Simulation summary

formula	system	functional	remark	result
amorphous InGaZnO4 (cooled at 3 K/ps)	In atom (with a share of the trapped electrons; neighbours O at 2.06, 2.20, 2.27 and 2.54 Å; nearest metal In at 2.88 Å; 1.86 Å from the defect) at an O vacancy (charge 0; the missing O was bonded to 3 In; nearest metals In at 1.9 Å, In at 2.0 Å, In at 2.1 Å, Zn at 2.9 Å and Ga at 3.4 Å)	LAK ΔSCF on r2SCAN geometries	not checked against measurements; a learned potential made the glass	In 3d chemical shift in binding energy, referenced to the average of all In sites in the defect-free film -0.17 eV
amorphous InGa$_{3}$Zn$_{2}$O$_{8}$ capped with amorphous HfO$_{2}$	In atom (bonded to 4 O at 2.09 to 2.36 Å and 1 In at 2.99 Å; 1.9 Å from the defect's centre; 3.5 Å into the amorphous InGa3Zn2O8 from the interface) at an O vacancy (charge 0; 4.1 Å into the amorphous InGa3Zn2O8 from the interface) in a stack	PBEsol ΔSCF on HSE06 geometries	atoms' shifts narrowly missed their lab check; one small model of the interface; includes a wider rearrangement of the stack	In 3d BE shift vs. the same atom without the defect -0.28 eV; In 3d binding-energy shift excluding final-state screening, vs. the same atom with no defect 0.24 eV; final-state (screening) contribution to the In 3d binding energy shift relative to the same atom in the defect-free structure -0.52 eV
amorphous In-Ga-Zn-O (In:Ga:Zn = 2:1:2)	In atom (with a share of the trapped electrons; neighbours O at 2.16, 2.17, 2.21 and 2.25 Å; nearest metal Zn at 2.62 Å; 2.85 Å from the defect) at interstitial H (charge -1; as a hydroxyl; nearest metals Zn at 2.4 Å, Zn at 2.4 Å, Zn at 2.6 Å, In at 2.9 Å and In at 3.0 Å)	HSE06 ΔSCF on r2SCAN geometries	not checked against measurements; a learned potential made the glass; it may ionize in a larger cell; metals trap two of the electrons, and in HSE06 such forms are almost never as stable as charge +1; includes a lasting rearrangement of the glass; without the cell's charged background, about 0.2 eV higher per unit of positive charge	In 3d chemical shift in binding energy, referenced to the average of all In sites in the defect-free film -0.94 eV
In$_{2}$O$_{3}$ (amorphous)	In atom (with a share of the trapped electrons; neighbours O at 2.10, 2.18, 2.19 and 2.25 Å; nearest metal In at 2.83 Å; 3.87 Å from the defect) at interstitial H (charge -1; as a hydroxyl; nearest metals In at 2.6 Å, In at 2.7 Å, In at 2.8 Å, In at 2.8 Å and In at 3.1 Å)	r2SCAN ΔSCF	not checked against measurements; a learned potential made the glass; it may ionize in a larger cell; metals trap two of the electrons, and in HSE06 such forms are almost never as stable as charge +1; includes a lasting rearrangement of the glass; without the cell's charged background, about 0.2 eV higher per unit of positive charge	In 3d chemical shift in binding energy, referenced to the average of all In sites in the defect-free film -0.30 eV
amorphous In-Ga-O with In:Ga = 1:1	In atom (with a share of the trapped electrons; neighbours O at 2.08, 2.14, 2.17 and 2.50 Å; nearest metal Ga at 2.55 Å; 2.19 Å from the defect) at an O vacancy (charge 0; the missing O was bonded to 1 In and 2 Ga; nearest metals Ga at 1.6 Å, In at 2.2 Å, Ga at 3.1 Å, Ga at 3.7 Å and In at 3.8 Å)	LAK ΔSCF on r2SCAN geometries	not checked against measurements; a learned potential made the glass	In 3d chemical shift in binding energy, referenced to the average of all In sites in the defect-free film -0.51 eV
amorphous In-Ga-Zn-O (In:Ga:Zn = 4:1:1)	In atom (with a share of the trapped electrons; neighbours O at 2.21, 2.28, 2.32, 2.33 and 2.36 Å; nearest metal Ga at 3.23 Å; 1.97 Å from the defect) at an O vacancy (charge 0; the missing O was bonded to 3 In and 1 Zn; nearest metals In at 1.9 Å, In at 2.0 Å, In at 2.4 Å, Zn at 2.7 Å and Ga at 3.6 Å)	r2SCAN ΔSCF	not checked against measurements; a learned potential made the glass; it may ionize in a larger cell	In 3d chemical shift in binding energy, referenced to the average of all In sites in the defect-free film -0.45 eV
amorphous In-Ga-Zn oxide (In:Ga:Zn = 3:1:2)	In atom (neighbours O at 2.06, 2.09, 2.17 and 2.20 Å; H at 1.94 and 1.97 Å; nearest metal Zn at 3.02 Å; 1.92 Å from the defect) at an O vacancy holding two H (charge 0; as two H on metals; the missing O was bonded to 4 In; nearest metals In at 1.9 Å, In at 2.2 Å, In at 2.4 Å, In at 2.4 Å and Ga at 3.4 Å)	r2SCAN ΔSCF	not checked against measurements; a learned potential made the glass	In 3d chemical shift in binding energy, referenced to the average of all In sites in the defect-free film -0.08 eV
amorphous In-Ga-O with In:Ga = 2:1	In atom (neighbours O at 2.05, 2.08, 2.15, 2.17 and 2.25 Å; nearest metal Ga at 3.01 Å; 2.56 Å from the defect) at interstitial H (charge +1; as a hydroxyl; nearest metals In at 2.5 Å, In at 2.6 Å, Ga at 2.6 Å, In at 2.6 Å and In at 2.7 Å)	r2SCAN ΔSCF	not checked against measurements; a learned potential made the glass; without the cell's charged background, about 0.2 eV higher per unit of positive charge	In 3d chemical shift in binding energy, referenced to the average of all In sites in the defect-free film 0.33 eV
amorphous In-Ga-Zn oxide (In:Ga:Zn = 5:1:3)	In atom (with a share of the trapped electrons; neighbours O at 2.15, 2.16, 2.35 and 2.35 Å; nearest metal Zn at 2.96 Å; 1.63 Å from the defect) at an O vacancy holding one H (charge -1; as H on metal; the missing O was bonded to 1 Ga and 2 Zn; nearest metals In at 1.6 Å, In at 1.8 Å, Zn at 1.9 Å, Zn at 3.5 Å and In at 3.6 Å)	LAK ΔSCF on r2SCAN geometries	not checked against measurements; a learned potential made the glass; it may ionize in a larger cell; metals trap two of the electrons, and in HSE06 such forms are almost never as stable as charge +1; without the cell's charged background, about 0.2 eV higher per unit of positive charge	In 3d chemical shift in binding energy, referenced to the average of all In sites in the defect-free film -0.41 eV
amorphous In-Ga-Zn-O (In:Ga:Zn = 2:1:3)	In atom (with a share of the trapped electrons; neighbours O at 2.19, 2.31, 2.38 and 2.46 Å; nearest metal Zn at 3.14 Å; 3.68 Å from the defect) at interstitial H (charge -1; as a hydroxyl; nearest metals In at 2.5 Å, Zn at 2.7 Å, In at 2.8 Å, In at 2.8 Å and In at 3.1 Å)	LAK ΔSCF on r2SCAN geometries	not checked against measurements; a learned potential made the glass; it may ionize in a larger cell; metals trap two of the electrons, and in HSE06 such forms are almost never as stable as charge +1; includes a lasting rearrangement of the glass; without the cell's charged background, about 0.2 eV higher per unit of positive charge	In 3d chemical shift in binding energy, referenced to the average of all In sites in the defect-free film -0.66 eV
amorphous In-Ga-Zn-O (In:Ga:Zn = 2:1:1)	In atom (with a share of the trapped electrons; neighbours O at 2.11, 2.18, 2.18 and 2.30 Å; nearest metal In at 2.89 Å; 2.71 Å from the defect) at interstitial H (charge -1; as a hydroxyl; nearest metals Ga at 2.4 Å, Ga at 2.7 Å, In at 2.7 Å, Ga at 2.8 Å and Ga at 3.1 Å)	LAK ΔSCF on r2SCAN geometries	not checked against measurements; a learned potential made the glass; the structure isn't a minimum in HSE06; it may ionize in a larger cell; metals trap two of the electrons, and in HSE06 such forms are almost never as stable as charge +1; without the cell's charged background, about 0.2 eV higher per unit of positive charge	In 3d chemical shift in binding energy, referenced to the average of all In sites in the defect-free film -0.38 eV
amorphous In-Ga-O with In:Ga = 3:1	In atom (neighbours O at 2.12, 2.12, 2.13 and 2.18 Å; H at 1.80 Å; nearest metal Ga at 3.12 Å; 1.8 Å from the defect) at interstitial H (charge -1; as H on metal; nearest metals In at 1.8 Å, In at 2.0 Å, Ga at 2.8 Å, In at 3.0 Å and Ga at 3.1 Å)	r2SCAN ΔSCF	not checked against measurements; a learned potential made the glass; usually not the lowest form at this charge; without the cell's charged background, about 0.2 eV higher per unit of positive charge	In 3d chemical shift in binding energy, referenced to the average of all In sites in the defect-free film -0.18 eV
amorphous In-Ga-Zn-O (In:Ga:Zn = 3:2:1)	In atom (with a share of the trapped electrons; neighbours O at 2.10, 2.25, 2.33 and 2.40 Å; nearest metal In at 2.82 Å; 2.94 Å from the defect) at interstitial H (charge -1; as a hydroxyl; nearest metals In at 2.6 Å, In at 2.7 Å, In at 2.9 Å, In at 2.9 Å and Ga at 3.2 Å)	r2SCAN ΔSCF	not checked against measurements; a learned potential made the glass; it may ionize in a larger cell; metals trap two of the electrons, and in HSE06 such forms are almost never as stable as charge +1; without the cell's charged background, about 0.2 eV higher per unit of positive charge	In 3d chemical shift in binding energy, referenced to the average of all In sites in the defect-free film -0.18 eV
amorphous In-Zn-O with In:Zn = 1:3	In atom (with a share of the trapped electrons; neighbours O at 2.13, 2.15, 2.27 and 2.35 Å; nearest metal Zn at 2.70 Å; 6.16 Å from the defect) at interstitial H (charge -1; as a hydroxyl; nearest metals Zn at 2.4 Å, In at 2.5 Å, Zn at 2.6 Å, In at 2.6 Å and Zn at 2.8 Å)	LAK ΔSCF on r2SCAN geometries	not checked against measurements; a learned potential made the glass; metals trap two of the electrons, and in HSE06 such forms are almost never as stable as charge +1; includes a lasting rearrangement of the glass; without the cell's charged background, about 0.2 eV higher per unit of positive charge	In 3d chemical shift in binding energy, referenced to the average of all In sites in the defect-free film -0.40 eV
amorphous In-Zn-O with In:Zn = 2:1	metal atom (of those within 4 Å) whose 1s level changes most at an O vacancy (charge +2)	HSE06 ΔSCF on r2SCAN geometries	not checked against measurements; a learned potential made the glass; without the cell's charged background, about 0.2 eV higher per unit of positive charge; some sites include a lasting rearrangement of the glass	In 3d XPS binding-energy shift from the element's average in the defect-free film (mean over 5 In-occupied sites) 0.41 eV; In 3d XPS binding-energy shift from the element's average in the defect-free film (lowest of 5 sites occupied by In) 0.21 eV; In 3d chemical shift with respect to the average In 3d binding energy in the defect-free film, highest of 5 sites where that atom is indium 0.53 eV
amorphous In-Zn-O with In:Zn = 1:2	In atom (neighbours O at 2.06, 2.08, 2.17, 2.20 and 2.23 Å; nearest metal Zn at 2.90 Å), sample 2, generated by quenching, no defect introduced	LAK ΔSCF on r2SCAN geometries	not checked against measurements; a learned potential made the glass	In 3d chemical shift in binding energy, referenced to the average of all In sites in the defect-free film 0.21 eV